CaSc3Ge4Te4 (space group P4mm)
functional: r2SCAN+rVV10
E_f: -0.83 eV per atom

LaP3N6 (space group Pa-3)
functional: DFT (r2SCAN)
E_f: -0.91 eV per atom

K₂Te₃ (potassium tritelluride) (space group No. 62)
functional: r2SCAN+rVV10
E_f: -0.86 eV per atom

Na₂AgCu₃O₆ (space group No. 2)
functional: r2SCAN+U
E_f: -0.87 eV per atom